Computed values

According to vdW-DF, the rutile TiO2 (001) surface (4.5 Å film) (remark: doubtful: it includes the strain energy of another functional's geometry) has an E_surf of 2.04 J m⁻². In the lab, TiO2 (rutile, P42/mnm) shows a mean surface energy of 2.2 J/m² (anhydrous surface).

According to PET-OMAD-S (machine-learned potential), the InSc3YN5 (010) surface (Imm2, no. 44) (6.9 Å film) has an E_surf of 1.12 J m⁻².

According to DFT (PBEsol), the corundum-type Ti2O3 (0001) surface (R-3c, no. 167) (7.0 Å film) has an E_surf of 1.85 J m⁻².

According to PET-OMat-S (machine-learned potential), the ordered PbTe0.5S0.5 (110) surface (P4/mmm, no. 123) (9.5 Å film) has an E_surf of 0.15 J m⁻².